Computed values

DFT (PBEsol) run on orthorhombic Cu₂ZnSiS₃Te (Amm2, orthorhombic), Cm order with 42% unlike pairs finished: directionally averaged hole effective mass (harmonic mean) = 0.721 m0, ΔE relative to the Cm ordered structure (50% unlike pairs) = 9.981 meV atom⁻¹
DFT (LDA) run on tetragonal Zn₅SeTe₄ (I4̄m2, tetragonal) finished: average electron effective mass = 0.07 m0
DFT (LDA) run on monoclinic SrAs (C2/m, monoclinic) (remark: doubtful: it includes the strain energy of another functional's geometry) finished: formation energy from the elements = -0.99 eV atom⁻¹
DFT (PBEsol) run on monoclinic Pb₃ZrTi₂O₉ (Cm, monoclinic) finished: V/N = 13.1 Å³ per atom
DFT (LDA) run on orthorhombic Zn₆SSe₂Te₃ (Pmm2, orthorhombic) (remark: doubtful: it includes the strain energy of another functional's geometry) finished: formation energy from the elements = -0.53 eV atom⁻¹
PBE0 run on monoclinic C₆H₂₂N₂O₆P₂ (P2₁/c, monoclinic) finished: calculated minimum direct band gap = 9.029 eV
r²SCAN+D3(BJ) run on trigonal VMo₃S₇Se (P3m1, trigonal) finished: mass per unit volume = 4.916 g/cc, average nearest-neighbor distance = 2.399 Å, lattice parameter a = 3.185 Å, cell parameter along the c axis = 24.69 Å, average distance from the V site to its 6 nearest neighbors = 2.357 Å
DFT (r2SCAN) run on cubic YGa₁₂ (Fm3̄m, cubic) finished: bulk modulus B_0 = 60 GPa
rev-vdW-DF2 run on InB3P4 (P3m1) finished: formation energy from the elements = -0.16 eV atom⁻¹
r²SCAN+rVV10 run on monoclinic C₆H₁₁F₆N₂P (P2₁/c, monoclinic) (remark: doubtful) finished: directionally averaged hole effective mass (harmonic mean) = 6.744 m0
DFT (LDA) run on hexagonal Sc₃SnO₂ (P6₃/mmc, hexagonal) finished: average DOS within approximately ±0.4 eV of the Fermi level = 0.488 states/eV per atom
DFT (LDA) run on wurtzite ZnPo finished: formation energy from the elements = 0.02 eV atom⁻¹
DFT (LDA) run on K2NiF4-type Ca₂SiO₄, at 4 GPa finished: directionally averaged hole effective mass (harmonic mean) = 1.056 m0
TASK run on monoclinic KTi₂PbO₆ (C2/c, monoclinic) finished: calculated bandgap = 0.00 eV
HLE17 run on monoclinic SiO₂ (Cc, monoclinic), +4.5% shear strain between [010] and [001] finished: average electron effective mass = 0.60 m0 [experimental value: SiO2 (amorphous): electron mass = 0.5 m_e (film, tunnelling effective mass, thermally grown thin oxide, Fowler-Nordheim tunnelling)]
DFT (r2SCAN) run on cubic TaCoNiTi (F4̄3m, cubic) (remark: doubtful: the cells may be in different spin or electronic states, so their differences needn't come from the stated change) finished: VRH shear modulus G = 75.90 GPa, elastic stiffness coefficient c11 = 266.1 GPa, elastic stiffness coefficient c12 = 145.7 GPa, elastic stiffness coefficient c44 = 88.62 GPa
hybrid DFT (HSE06) run on trigonal Ga₂Al₄N₅P (P3m1, trigonal) finished: calculated bandgap = 0.00 eV
DFT (r2SCAN) run on orthorhombic Co₅PtAl₆ (Cmmm, orthorhombic) finished: lattice parameter a = 4.061 Å, b lattice parameter = 12.18 Å, cell parameter along the c axis = 5.777 Å, mass per unit volume = 7.572 g/cc, average nearest-neighbor distance = 2.447 Å
DFT (PBEsol) run on rhombohedral Ca₃CrO₆ (R3, rhombohedral) finished: median energy of optical excitations = 2.339 eV
PET-MAD-S 1.6 (machine-learned potential) run on tetragonal MgY₃Ga₂ (P4/mmm, tetragonal) finished: lowest zone-centre optic mode frequency (negative when imaginary) = 72.25 1/cm
rVV10 run on triclinic C₁₀H₆Se₂ (P1̄, triclinic), on the lattice of C10H6S2 finished: directionally averaged hole effective mass (harmonic mean) = 1.765 m0
SCAN run on HfMo2TiO8 (P2/m) (remark: doubtful: it includes the strain energy of another functional's geometry) finished: formation energy from the elements = -2.81 eV atom⁻¹
PBEsol+DMFT run on monoclinic CrGa (P2₁, monoclinic), on the lattice of CrSn finished: maximum long-time d-shell magnetic moment in the paramagnetic phase = 4.435 μB, highest instantaneous on-site magnetic moment of the d electrons = 4.510 μB
DFT (r2SCAN) run on rhombohedral CuInSi₂O₆ (R3, rhombohedral) finished: calculated bandgap = 0.63 eV